Formula & Space group & System & Method & Remark & Result \\
\hline
LiMgScTeO6 & R3 & pair: Li Mg & PET-MAD, in a cluster expansion on structures that the potential relaxed and DFT didn't & - & order–disorder transition temperature from an MLIP-based cluster expansion 580 K; complete disordering temperature (MLIP-based cluster expansion) 3180 K; antisite concentration at 1000 K from a cluster expansion fitted to a machine-learned potential 33.2 %; cluster-expansion ordering energy based on a machine-learned interatomic potential 8 meV atom⁻¹ \\
orthorhombic PbGaF$_7$ & Imma, orthorhombic & - & SCAN & - & atomic volume 15.7 A^3/atom \\
trigonal Ti$_4$Pb$_2$C$_2$O & P-3m1, trigonal & - & DFT-r2SCAN & - & density 7.85 g/cc; E$_{coh}$ 5.81 eV/atom; DOS at E$_F$ 0.535 per eV per atom \\
trigonal Zr$_{13}$Hg$_6$N$_8$(0001) surface & P-3m1, trigonal & - & DFT-r2SCAN & on (0001), nearest to Hg & DFT-r2SCAN reaction barrier for H$_2$O dissociation starting from the free molecule and clean surface 1.07 eV; activation barrier E$_a$ for H$_2$O(ads) dissociation calculated with the r2SCAN functional 1.34 eV; energy of the H$_2$O dissociation transition state with the r2SCAN functional 1.07 eV \\
tetragonal Ni$_{16}$CuSn$_3$GePTeSe & I4mm, tetragonal & - & r²SCAN, for its lowest face & - & E$_{surf}$ 0.29 J/m²; work function 4.37 eV \\
orthorhombic NiPtSi(101) surface & Pnma, orthorhombic & no spin & DFT-r2SCAN & - & surface energy 1.71 J/m² \\
tetragonal HfBi & P4/nmm, tetragonal & - & DFT-r2SCAN & - & K$_0$ 30 GPa \\
tetragonal pentaniobium trisilicide & I4/mcm, tetragonal & - & DFT-r2SCAN & - & average formation energy E$_f$ for a vacancy set 2.08 eV \\